{"formula": "AgHg2InTeSe3", "sg": "Cm", "xc": "HSE06", "excess enthalpy over a mechanical mixture of I-42m AgHg2InSe4 and I-42m AgHg2InTe4 [meV/atom]": 6.226}